First-principles data

1. SnHfO4 (P-421m, no. 113), neutral V_{Hf} defect, 48 atoms per supercell, pure elements as reference: r2SCAN (remark: doubtful: it includes the strain energy of another functional's geometry) defect formation energy 18.94 eV
2. NbTaC (P3m1, no. 156), neutral V_{C} defect, 27 atoms per supercell, pure elements as reference: r2SCAN defect formation energy 3.21 eV
3. Al2AsSb (P3m1), neutral As interstitial, 48-atom cell, from the pure elements: PBEsol (remark: doubtful) defect formation energy 1.88 eV
4. AlGa2InSb4 (Pmm2, no. 25), neutral In_{Ga} defect (site 2 of 2), 32 atoms per supercell, pure elements as reference: MACE-MPA-0 (machine-learned potential) defect formation energy 0.14 eV
5. AlGaSb2 (Pm, no. 6), neutral Li_{i} defect, 24 atoms per supercell, pure elements as reference: revTPSS (remark: doubtful: it includes the strain energy of another functional's geometry) defect formation energy -0.03 eV
6. SnZrTe4 (P2/m, no. 10), neutral Te_{Sn} defect, 24 atoms per supercell, pure elements as reference: PBE+D3(BJ) defect formation energy 0.55 eV
7. C54 TiGe2 (Fddd, no. 70), neutral V_{Ge} defect, supercell size: 36 atoms, chemical potential limit: Ge-rich: r2SCAN defect formation energy 1.43 eV
8. YPtGa3 (I-4m2), neutral O interstitial, 25-atom cell, from the pure elements: PBE (remark: doubtful: it includes the strain energy of another functional's geometry) defect formation energy -2.26 eV